Simulation summary

In-Ga-O in the amorphous phase (In:Ga at. ratio 3:1), O atom (bonded to 3 In; 2.55 Å from the defect) at an O vacancy with one H 2.3 Å away (charge -1; as H on metal; the missing O was bonded to 4 In; the metals nearest to the vacant site are Ga at 1.6 Å, In at 2.2 Å, In at 2.3 Å, In at 2.6 Å and In at 3.7 Å) by HSE06 on r²SCAN geometries (remark: such values missed their lab check; a learned potential made the glass; it may ionize in a larger cell; metals trap two of the electrons, and in HSE06 such forms are almost never as stable as charge +1) → oxygen-17 quadrupolar coupling C_Q 5.11 MHz
surface reaction CH3CH2CH3_ads → CH3CHCH3_ads + H_ads on single-crystal W(110) by harmonic transition-state theory on RPBE//rev-vdW-DF2 (remark: the reactant is unbound in this method, so this means little) → log₁₀ of the forward rate constant k_f (s⁻¹) at 200 °C 4.5, log₁₀ of the forward rate constant k_f (s⁻¹) at 300 °C 5.9, log₁₀ of the forward rate constant k_f (s⁻¹) at 400 °C 6.9
baddeleyite-type HfO2, pair made of a W-on-Hf substitution and a Ba-on-Hf substitution, charge -1, spin 1/2, about C1 symmetry by PBEsol on HSE06 geometries → sum of Ba atomic spin populations 0.00 electrons, sum of Hf atomic spin populations 0.05 electrons, sum of O atomic spin populations 0.24 electrons, sum of W atomic spin populations 0.71 electrons
zinc-blende GaAs (space group F-43m), N on As's site next to a vacancy of As, charge +1, C1 symmetry, local vibrational mode: the highest of 3, mainly a stretch of Ga-N by r²SCAN (remark: the cell may be too small) → harm. freq. 522 cm⁻¹, harmonic wavenumber for a supercell of 64 lattice sites with single-k-point sampling 533 cm⁻¹, harmonic frequency ω with nitrogen-15 substituted for the defect's nitrogen-14 atom 506 cm⁻¹
gas-phase oxidative addition of H2S to Rh(Me-amd)(CO) to give RhH(Me-amd)(SH)(CO), Me-amd: N,N'-dimethylacetamidinate by PBE0-D3(BJ)//ωB97X-D3(BJ) (remark: the same calculation in ωB97M-V missed its lab check on activation energies) → relative enthalpy ΔH of the singlet TS in step 2 of 2 at 298 K (separated reactants as zero) -115.7 kJ mol⁻¹
Ru-Al compound RuAl (space group Pm-3m, No. 221), Pd diffusing by the vacancy mechanism, starting from Pd on Al's site and a vacancy of Al, whose lowest pair has Pd moved to Ru's site, rich limits set by the pure elements or spontaneous vacancies, ignoring other compounds by optB86b-vdW on r²SCAN geometries (remark: the same calculation in r2SCAN missed its lab check; a structure wasn't relaxed in its final electronic state; a lower, disordered structure isn't counted; an upper bound; the vacancy wasn't relaxed in its final electronic state; diffusion in real samples may be far faster) → activation energy of diffusion with equilibrium vacancies, Ru-rich 5.21 eV, activation energy of diffusion with equilibrium vacancies, Al-rich 6.47 eV
aqueous-phase scission of the gallium–oxygen bond in Ga(OH)F(H2O)-OGa(OH)2(H2O) (a molecular model for Ga2O3) by HCl, 3 further explicit waters, etchant at 1 mol/L, its parts already together, a path on which the metal first binds the new group by LC-ωPBE-D3(BJ)/SMD//B3LYP-D4 (remark: this method missed its lab check; the change with temperature is unreliable; the metal has fewer neighbors than in many solids, so may react far more easily than its film; the metal may hold too few waters; ωB97M-V's barriers on metals are below measured ones; forms with a further bridge, which can be much lower, were left out) → log10 of the reaction rate per bond in 1/s from the Eyring equation at 80 °C with the preassociated etchant complex at 1 M 5.6
bixbyite-phase In2O3(111) after hydroxylation, with 3.4 OH/nm² in bridging positions, surface In atom (bonded to 5 O, and to S of the adsorbate; 1.4 Å below the adsorbate-free surface's top heavy atom; one of 2 alike) beside the adsorbed product of the step OH* + H2S → SH* + H2O, coverage 0.56 per nm² by r²SCAN on r²SCAN+rVV10 geometries (remark: the product may have lower forms) → ground-state partial charge on In from Bader analysis 1.87 e, QTAIM charge of In in the presence of the core hole, including the hole's charge 2.25 e, full span of initial-state In 3d5/2 XPS shifts within the set of like atoms (highest − lowest) 0.14 eV
beta-Ga2O3 (space group C2/m), Hf on Ga's site next to Zn on Ga's site, charge +1, spin 1/2, on the Ga site with 4 O at a mean 1.84 Å and the Ga site with 6 O at a mean 2.00 Å, about C1 symmetry, nucleus: Ga with 4 O at 1.82 to 1.87 Å, 3.19 Å from the atom with the most spin by HSE (remark: the isotropic part lacks core polarization) → gallium-69 hyperfine parameter along the principal axis of weakest coupling -27.6 MHz, ⁶⁹Ga A-tensor eigenvalue of intermediate magnitude -29.1 MHz, ⁶⁹Ga A-tensor eigenvalue of largest magnitude -29.6 MHz
hexagonal GaN, Os-on-Ga substitution, charge +2, spin 1/2, about Cs symmetry, nucleus: Ga with 4 N at 1.91 to 2.05 Å, 3.21 Å from the atom with the most spin, mean of 2 alike by DD-PBE0 on HSE06 geometries (remark: the isotropic part lacks core polarization) → Fermi contact term for ⁶⁹Ga 44.6 MHz, Ga-69 dipolar hyperfine constant A_dip (A∥ = A_iso + 2A_dip) 6.44 MHz
alpha-quartz SiO2 (space group P3221, No. 154), pair made of a S-on-O substitution and a Hf-on-Si substitution, charge +3, spin 1/2, about C1 symmetry, nucleus: S with 1 O at 1.58 Å and 1 Si at 2.34 Å, part of the defect and with the most spin by PBEsol on HSE06 geometries (remark: the isotropic part lacks core polarization) → isotropic ³³S hyperfine constant 22.2 MHz, ³³S axial hyperfine coupling constant b (where A∥ = a + 2b) 73.5 MHz
surface reaction Si2Cl6(ads) → 2 SiCl3(ads) on Co/Si-terminated CoSi(100) with 3.4 PF3 per nm² coadsorbed, 1.17 nm² cell by harmonic transition-state theory on r²SCAN+rVV10//rev-vdW-DF2 (remark: the same calculation in rev-vdW-DF2 missed its lab check on clean surfaces' barriers; the barrier may be far too high, as the path may not begin at the reactant's lowest pose; the slab's lower magnetic state isn't used; may be too fast, as any rise to the separated fragments isn't counted; further bonds break past the saddle) → log₁₀ of the forward rate constant k_f (s⁻¹) at 200 °C -8.7, log₁₀ of the forward rate constant k_f (s⁻¹) at 300 °C -5.0, log₁₀ of the forward rate constant k_f (s⁻¹) at 400 °C -2.4, log10 of the reactive uptake coefficient at 300 °C, excluding site blocking by the layer -12.9